Simulation summary

Crystal, Case, Functional, Shortest adsorbate-surface H(ads)···O(surf) contact (non-bonded) [Å]
RuCp2 adsorbed on α-quartz SiO2(0001) with 9.7 F per nm², "molecular adsorbate, areal density 0.70 nm⁻²", r²SCAN+rVV10, 2.57